First-principles data

Si dangling-bond defect (nearest neighbors: two O, one Si) near the Si0.75Ge0.25(110)/SiO2 interface with the Si0.75Ge0.25 epitaxially strained to Si, 1.4 Å into the amorphous SiO2 from interface 1, total charge 0, reaction: Si-H + HCl → Si-Cl + H2 | r2SCAN + harmonic transition-state theory (remark: one path at one site in one model; only H's modes are counted; no tunnelling; not checked against measurements) | forward-rate isotope ratio, H over D, at T = 125 °C: 2.0 | forward-rate isotope ratio, H over D, at T = 400 °C: 1.7
Ge dangling bond backed by two Si and one Ge near the interface of SiO2 on relaxed Si0.25Ge0.75(001), 0.9 Å into the Si0.25Ge0.75 from interface 1, total charge 0, reaction: Ge-H + H′2 → Ge-H′ + HH′ | r2SCAN + harmonic transition-state theory (remark: one path at one site in one model; only H's modes are counted; no tunnelling; the same calculation in HSE06 missed its lab check) | forward-rate isotope ratio, H over D, at T = 125 °C: 3.1 | forward-rate isotope ratio, H over D, at T = 400 °C: 2.5